Cu on B's site in BN (F-43m) (charge -1, spin 1/2, about Cs symmetry, nucleus: B with 4 N at 1.51 to 1.59 Å, 2.58 Å from the atom with the most spin, mean of 2 alike, the lower in isotropic coupling's size of 2 such) was studied in DD-PBE0 on HSE06 geometries, where its ¹¹B isotropic HFCC equals -2.90 MHz, its b(¹¹B) (A∥ = a + 2b) equals 0.99 MHz, its e²qQ/h for ¹¹B equals -0.59 MHz and its spin density integrated over the atom's Voronoi cell equals 0.001 electrons.